In3GaSb2As2 [P3m1, No. 156]
functional: HSE06
remark: doubtful: it includes the strain energy of another functional's geometry
energy of formation: -0.24 eV per atom

Ag2PbGeCl6 [R3, No. 146]
functional: WC
remark: doubtful: it includes the strain energy of another functional's geometry
energy of formation: -0.73 eV per atom

Ca3In3S3ICl2 [Cm, No. 8]
functional: LDA
energy of formation: -1.67 eV per atom

TaNbTi [Imma]
functional: MACE-MPA-0 (machine-learned potential)
energy of formation: 0.18 eV per atom

MoIr2Al [P4/mmm, No. 123]
functional: PBEsol
energy of formation: -0.63 eV per atom

MnSnNi10 [C2/m]
functional: r²SCAN
energy of formation: -0.07 eV per atom

MgV2I6 [C2/m, No. 12]
functional: LDA
remark: doubtful: it includes the strain energy of another functional's geometry
energy of formation: -0.89 eV per atom

LaNiO3 [R-3c]
functional: HSE06
remark: doubtful: it includes the strain energy of another functional's geometry
energy of formation: -2.23 eV per atom

Sr2CoRuFe2Si4 [C222, No. 21]
functional: PBEsol
energy of formation: -0.53 eV per atom

Ru3InSiGe [I4/mmm, No. 139]
functional: LDA
remark: doubtful: it includes the strain energy of another functional's geometry
energy of formation: -0.31 eV per atom

Hf2CoSn3 [Cmmm, No. 65]
functional: SevenNet-0 (machine-learned potential)
energy of formation: -0.14 eV per atom

Cu2CdPbSTe3 [Cm, No. 8]
functional: LDA
energy of formation: -0.08 eV per atom